Calculated properties

1. the transition state in the aqueous cleavage of the Ge-Ge bond of GeH2(GeH3)-GeH3 (a cluster model of germanium) by HF, 6 further explicit waters, etchant at 1 mol/L, direct path with no adduct; at this point: Ge-F forms, Ge-Ge breaks and H transfer: ωB97M-V/SMD//B3LYP-D4 WBI(Ge–Ge_leaving) 0.07, IAO partial charge of the central Ge 0.69 e, charge of the departing Ge atom in the intrinsic atomic orbital basis -0.18 e, Ge-F Wiberg bond order (forming bond) 0.54